Mg2Sn2As3 (R3m, #160), (11-20) facet, 4.0 Å thick by r2SCAN meta-GGA (remark: doubtful) -> electronic DOS in a window of about ±0.2 eV centered on the Fermi energy 0.166 states/eV per atom
PtSeTe (P3m1, #156), freestanding sheet, 3-layer-thick film by rev-vdW-DF2 -> electronic DOS in a window of about ±0.2 eV centered on the Fermi energy 0.302 states/eV per atom
HfTe2 (P-3m1, #164), freestanding sheet, 2-layer-thick film by DFT-LDA -> electronic DOS in a window of about ±0.2 eV centered on the Fermi energy 0.281 states/eV per atom
TaNb2Al9 (Immm, #71), (001) facet, 5.7 Å thick by DFT (PBEsol) -> electronic DOS in a window of about ±0.2 eV centered on the Fermi energy 0.692 states/eV per atom
PtNiGe2 (Pmc21, #26) by DFT (PBE) -> electronic DOS in a window of about ±0.2 eV centered on the Fermi energy 0.277 states/eV per atom
LiPd (P-6m2, #187), (11-20) facet, 9.6 Å thick by LDA (VWN) (remark: doubtful) -> electronic DOS in a window of about ±0.2 eV centered on the Fermi energy 0.397 states/eV per atom
Co2ZrSi2 (I4/mmm, #139), (100) facet, 3.7 Å thick by DFT (PBEsol) -> electronic DOS in a window of about ±0.2 eV centered on the Fermi energy 0.891 states/eV per atom
Ta (Im-3m, #229), (110) facet, 16.3 Å thick by DFT-LDA -> electronic DOS in a window of about ±0.2 eV centered on the Fermi energy 1.276 states/eV per atom